Simulation summary

According to PBE, Ga4AsP3 [P-43m] has a double refraction (ne − no) of 0.000. According to PBE, BaCaSn2O6 [Fm-3m] has a double refraction (ne − no) of 0.000. At the PBE level, SrCaSn2O6 [Fm-3m] shows a double refraction (ne − no) of 0.000. According to PBEsol, zinc-blende ZnTe has a double refraction (ne − no) of 0.000.